DFT results

In2ZrF6 in C2/m, (010) surface, 7.7 Å film by BEEF-vdW → calculated band gap 3.60 eV
(010) Mg6S5Se surface in C2/m, slab thickness = 5.5 Å by HSE06 hybrid DFT → calculated band gap 1.55 eV
S8Se2Sn4Ti in C2/m by r2SCAN+D3(BJ) → calculated band gap 0.44 eV
ordered Sn0.5Ge0.5Se0.125S0.125Te0.75 in P-1 by HSE12 → calculated band gap 0.54 eV
PbS2 in Pa-3 by r2SCAN meta-GGA → calculated band gap 1.06 eV
(100) Cl2H2MnO surface in Pnma, slab thickness = 8.9 Å by HSE06 hybrid DFT → calculated band gap 4.66 eV
Rb2Sb2Ti in Ibam by HSE06 hybrid DFT → calculated band gap 0.68 eV
(001) Ge3Zr surface in Cmcm, slab thickness = 9.6 Å by r2SCAN meta-GGA → calculated band gap 0.00 eV
AuLaS2 in R-3m by N12-SX → calculated band gap 3.19 eV
ordered CsRb2Au3Sb1.5As0.5 in Pm by r2SCAN0 → calculated band gap 2.30 eV
Cs2SnCl2At2 in I4/mmm, (100) surface, 8.3 Å film by HSE06 hybrid DFT → calculated band gap 2.48 eV
(11-20) CuNi5 surface in P-6m2, slab thickness = 6.1 Å by HSE06 hybrid DFT → calculated band gap 0.00 eV
Co3NiSn2Y4 in Cm by HSE06 hybrid DFT → calculated band gap 0.00 eV
(11-20) H6LiRb2Rh surface in P-3m1, slab thickness = 11.8 Å by HSE06 hybrid DFT → calculated band gap 3.75 eV
Hf2S3Se in Pm, sheet, 1 layer by HSE06+D3 → calculated band gap 1.69 eV
AuMgRbTe2 in Cmme by HSE06 hybrid DFT → calculated band gap 2.83 eV